Calculated properties

Mn2SbO2(PO4) [Pnma]; r2SCAN+U; net moment 0.00 μB/atom
LiAlTiO₄ [P4₃22]; r²SCAN; net moment 0.00 μB/atom
LiCaAs [Pnma]; r2SCAN+rVV10; net moment 0.00 μB/atom
Cr₂C [Pbcn]; PBEsol; net moment 0.00 μB/atom
CaSi₇P₁₀ [P1]; r²SCAN; net moment 0.00 μB/atom
tenorite (CuO); r2SCAN+U; net moment 0.00 μB/atom
wurtz-stannite Ag₂CdSiS₄; r²SCAN; net moment 0.00 μB/atom
KSi₃As₃ [Pbam]; r²SCAN; net moment 0.00 μB/atom